Compound; Symmetry; System; Functional; Computed bandgap [eV]; measured
Sn2Ge5C; R3m; -; r2SCAN meta-GGA; 0.00; -
InBN2; P-6m2; -; HSE06 hybrid DFT; 0.48; -
Ni3PtSi4; Pm; (001)-plane biaxial strain: +1.5%, cell clamped out of plane; r2SCAN meta-GGA; 0.00; -
Bi2Ca2Ba; P-3m1; -; GW (G0W0@PBE); 1.65; -
TiNb4N5; I4/mmm; -; DFT-LDA; 0.00; -
Ga2InSc3N6; P3m1; (0001) in-plane biaxial strain of -2.4%; r2SCANh; 1.96; -
HfZrO4; P4/mmm; at 4 GPa; AM05; 3.31; -
AlSe; -; two-dimensional (2D) nanosheet, +1.5% uniaxial strain along the shortest lattice vector, other dimensions fixed; HSE06@PBE; 2.25; -
GeSi5C6; P3m1; lattice fixed to that of SnSi5C6; HSE06@PBE; 2.66; -
ScSbTe3; -; two-dimensional (2D) nanosheet; AM05; 1.08; -
Sn3BaO4; -; two-dimensional (2D) nanosheet; WC; 2.00; -
SnGeSi6; P-42m; at 1 GPa; PBE0@PBE; 1.24; -
rutile SnO2; P42/mnm; -; DFT-LDA; 1.08; band gap 3.6 eV (tetragonal)
VCrS4; P-6m2; (0001) in-plane biaxial strain of -0.75%; LDA (VWN); 0.00; -
Au4Ag5Sn3; P3m1; -1.2% biaxial strain in the (0001) plane; DFT (PBEsol); 0.00; -
TcN; Pm-3m; -; LAK; 0.00; -
Zn2TlNaF6; Pmm2; external pressure of 7.5 GPa; HSE06@PBE; 5.29; -
MnBeAsCl; Cm; lattice fixed to that of BeMnPCl; DFT-LDA; 0.00; -
SnSi4C5; P3m1; -; DFT-LDA; 0.81; -
Nb5TaAs2P4; Imm2; -0.5% axial strain in the [001] direction; DFT (PBEsol); 0.00; -
Co4RuSi10; C2/m; -1.5% axial strain in the [010] direction; DFT (PBE); 0.00; -
wurtzite BP; -; -; GW (G0W0@LDA); 1.81; BP (F-43m): band gap 2.0 eV (298 K)
AgRbO; P4/nmm; -; HSE06 hybrid DFT; 1.59; -
In2PAs; P3m1; P3m1-ordered, unlike-pair fraction 17%; HSE06 hybrid DFT; 0.81; -